## YRh2B2C, thin (100)-oriented layer, thickness ≈ 8 Å, Pd substituted for the outermost Rh
PBEsol results
remark: doubtful
density of states N(E) averaged over approximately E_F ± 0.2 eV: 0.289 states/eV per atom

## rutile TiO2 [P42/mnm], Cr substituting for Ti, 1 in 8
r²SCAN50 results
calculated largest spacing between adjacent energy levels near the Fermi level: 5.504 eV
calculated energy separation between the highest filled and lowest empty states: 5.504 eV
net spin magnetisation per cell: 2 Bohr magnetons
maximum local spin moment: 1.735 Bohr magnetons
measured: undoped TiO2 (rutile, P42/mnm): band gap = 3.0 eV (direct)

## Pb3SnSe2Te2 [Cm, monoclinic]
PBEsol results
Debye characteristic temperature from elastic data: 197.1 K

## Zr2TaSi2 [P4/mbm, tetragonal], (100) slab, film thickness 10.2 Å
TM results
density of states N(E) averaged over approximately E_F ± 0.2 eV: 0.890 states/eV per atom

## Mg2PtPd3 [Cmmm, orthorhombic], (100) slab, film thickness 8.0 Å
r²SCAN+SOC results
remark: doubtful: it includes the strain energy of another functional's geometry
E_surf: 1.59 J/m2

## Heusler TiCo2Sn, Mo-on-Ti substitution, 25% Mo doping
LDA results
density of states N(E) averaged over approximately E_F ± 0.4 eV: 0.948 states/eV per atom
spin polarization around the Fermi energy: -18.61 %
net spin magnetisation per cell: 7.337 Bohr magnetons
maximum local spin moment: 0.822 Bohr magnetons

## Cd3ZnS3Te [R3m, rhombohedral]
TASK results
electron effective mass m*: 0.20 mₑ

## Hf3TiAs4 [P3m1, trigonal], Zr-on-Ti substitution, site fraction 1/4
r2SCAN results
substitutional energy: -0.43 eV

## Au2Zn2Al [Cmc2_1, orthorhombic]
PET-OMat-S (machine-learned potential) results
E_f: -0.27 eV per atom

## Zr2NbSe6, Te-on-Se substitution (next to 1 Nb and 2 Zr) in a sheet, site fraction 1/18
PBEsol results
density of states N(E) averaged over approximately E_F ± 0.4 eV: 0.445 states/eV per atom

## Ca2Ni6CuAg3 [Imm2, orthorhombic]
r2SCAN results
E_f: 0.01 eV per atom

## HfTiAuCu [P4mm, tetragonal]
HISS results
calculated bandgap: 0.00 eV

## MnC2O6 [R-3, rhombohedral]
PBEsol+SOC results
magnetic moment per atom: 0.33 μ_B/atom

## In5SnSbAs2Te [P1, triclinic]
PBEsol+D3 results
remark: doubtful: it includes the strain energy of another functional's geometry
E_f: -0.13 eV per atom

## ScVO3 [R-3, rhombohedral], (11-20) slab, film thickness 10.3 Å
AM05 results
density of states N(E) averaged over approximately E_F ± 0.2 eV: 0.486 states/eV per atom
spin polarization around the Fermi energy: 99.62 %
maximum local spin moment: 2.009 Bohr magnetons

## Rb3PdF5 [P4/mbm, tetragonal], O-on-F substitution (next to 4 Rb), site fraction 1/20
LDA results
net spin magnetisation per cell: 1 Bohr magnetons
maximum local spin moment: 0.955 Bohr magnetons

## LiTl2TiCl6 [P-3m1, trigonal]
LDA results
magnetic moment per atom: 0.10 μ_B/atom

## VZnPt7 [Imm2, orthorhombic]
r2SCAN results
calculated bandgap: 0.00 eV

## K4ZnSb2 [R-3m, rhombohedral]
r2SCAN results
lattice constant a: 6.002 Å
length of lattice vector c: 28.82 Å
density: 2.578 g/cm³
average nearest-neighbour interatomic distance: 3.108 Å
shortest interatomic distance d_min: 2.472 Å

## Ti2AlC MAX phase, Cd-on-Ti substitution, site fraction 1/16
LAK results
density of states N(E) averaged over approximately E_F ± 0.4 eV: 0.414 states/eV per atom

## Fe3PtNi2 [Pmma, orthorhombic], (100) slab, film thickness 7.3 Å
r2SCAN results
magnetic moment per atom: 1.82 μ_B/atom

## TlNbOF4 [C2, monoclinic]
HISS results
remark: doubtful
electron effective mass m*: 1.67 mₑ

## TiRhCoZn [F-43m, cubic], (110) slab, film thickness 6.2 Å
PBEsol results
calculated bandgap: 0.00 eV

## YPtAu2 [I-4m2, tetragonal], neutral vacancy on the Au sublattice (site 2 of 2), 36-atom supercell
r2SCAN results
density of states N(E) averaged over approximately E_F ± 0.4 eV: 0.339 states/eV per atom